DFT results

conversion of adsorbed HCOOH to adsorbed COOH plus adsorbed hydrogen on Ru(0001) covered beforehand by 0.6 p-cymene per nm², 1.59 nm² cell, cymene: p-cymene by RPBE//rev-vdW-DF2 -> forward barrier E$_{a}$,fwd, referenced to the adsorbed reactant 0.46 eV, reverse E$_{a}$ relative to isolated adsorbed products 1.11 eV
SiH$_{4}$* → SiH$_{3}$* + H* on Rh(111) precovered with 11.9 F/nm², cell cross-section 1.01 nm^2 by r²SCAN+rVV10//rev-vdW-DF2 (remark: the same calculation in rev-vdW-DF2 missed its lab check on clean surfaces' barriers; it may split as it lands; the slab's lower magnetic state isn't used; the top lies below the separated reactants or products) -> forward barrier E$_{a}$,fwd, referenced to the adsorbed reactant 0.26 eV
the reaction CH3CH2OH* → CH3CH2O* + H* on Ir(111) precovered with 2.5 Me-amd per nm², 1.61 nm² cell, Me-amd: N,N'-dimethylacetamidinate by rev-vdW-DF2 (remark: this method missed its lab check on clean surfaces' barriers) -> forward barrier E$_{a}$,fwd, referenced to the adsorbed reactant 0.66 eV, reverse E$_{a}$ relative to isolated adsorbed products 0.51 eV
reaction Co(acac)3* → Co(CH3C(O)CHC(CH2)O)(acac)2* + H* on Si-terminated CoSi2(111) precovered with 2.0 acac per nm², 1.49 nm² cell, acac: acetylacetonate by r²SCAN+rVV10//rev-vdW-DF2 (remark: the same calculation in rev-vdW-DF2 missed its lab check on clean surfaces' barriers) -> forward barrier E$_{a}$,fwd, referenced to the adsorbed reactant 1.25 eV, transition-state energy relative to the gas-phase reactant 0.24 eV